* cubic ordered In0.125Ga0.875Sb (F-43m): GGA-PBEsol K_0 50 GPa
* rhombohedral ScInS2 (R-3m): optB88-vdW softest optical mode frequency at q = 0 (negative if unstable) 49.60 1/cm
* tetragonal ordered Mg0.2Hg0.4Zn0.4Se (I-4m2): MACE-MPA-0 (machine-learned potential) (remark: without LO-TO splitting) highest optical phonon frequency at Γ 282 1/cm
* monoclinic ordered InGa0.5Al0.5Sb0.5As2.5 (Cm), +4.5% [001] uniaxial strain, lateral dimensions fixed: GGA-PBEsol softest optical mode frequency at q = 0 (negative if unstable) 40.69 1/cm
* rhombohedral ordered Mg0.875Cd0.125O (R-3m): AM05 theoretical minimum direct band gap 2.520 eV
* monoclinic TaAl2F8 (C2/m): HSE06 hybrid DFT (remark: doubtful: it includes the strain energy of another functional's geometry) ΔE_f -2.80 eV atom⁻¹
* orthorhombic MoPt2 (Immm), -3% [010] uniaxial strain, lateral dimensions fixed: PBEsol+DMFT largest local d moment surviving at long times in the paramagnet 0.116 μB, largest instantaneous d-electron local moment 1.777 μB, quasiparticle mass enhancement 1.077
* YRu2GaSi (I4mm): MS2 volume 17.2 Å³/atom
* HfNb3O6 (R-3): GGA-PBEsol ΔE_f -2.72 eV atom⁻¹
* orthorhombic Pd5Ag3 (Cmmm), +0.8% strain applied along the [010] axis: rMS-RPBEl volume 15.7 Å³/atom
* monoclinic Li2H6S3O (Cm): r2SCAN meta-GGA (remark: doubtful: it includes the strain energy of another functional's geometry) mixing energy relative to LiH3O2 and LiH3S2 in the C2/m structure 59.14 meV/atom
* hexagonal ordered Y2In0.5Al0.5 (P-6m2), constrained to the Sc4InAl lattice: PET-OMat-S (machine-learned potential) softest optical mode frequency at q = 0 (negative if unstable) 54.42 1/cm
* Sr3SSe2 (P-3m1), +1% uniaxial strain along [1-100]: GGA-PBEsol volume 28.8 Å³/atom
* InB3Sb4 (P-4m2): GGA-PBEsol (remark: without LO-TO splitting) highest optical phonon frequency at Γ 572 1/cm
* rhombohedral LiSbSe2 (R-3m): GGA-PBEsol K_0 43 GPa
* trigonal AgCu3Ga2 (P3m1), constrained to the AgCu3Al2 lattice: SCAN DOS near E_F (about ±0.2 eV) 0.286 states/eV per atom
* trigonal CaScAu2Ga2 (P-3m1), P = 8 GPa: HSE06 hybrid DFT softest optical mode frequency at q = 0 (negative if unstable) 77.36 1/cm
* M'-type YTaO4, (010)-plane biaxial strain: -1%: r2SCAN meta-GGA maximum distance from Ta to its first-shell neighbors 2.201 Å, out-of-plane strain normal to (010) 0.976 %
* tetragonal Cs2KMoBrF5 (I4mm), +3% biaxial strain in (001), no Poisson relaxation: GGA-PBEsol (remark: without LO-TO splitting) highest optical phonon frequency at Γ 465 1/cm
* trigonal KLiHgF6 (P312): PET-MAD-S 1.6 (machine-learned potential) (remark: without LO-TO splitting) highest optical phonon frequency at Γ 467 1/cm
* rhombohedral CrMo4 (R-3m): WC DOS near E_F (about ±0.2 eV) 0.686 states/eV per atom
* HfTiSe3S (C2): r2SCAN+rVV10 ΔE_f -1.49 eV atom⁻¹
* orthorhombic NbWB2 (Pmc21): SG4 theoretical energy gap 0.00 eV
* trigonal CaScCu2Si2 (P-3m1): HSE06 hybrid DFT K_0 79 GPa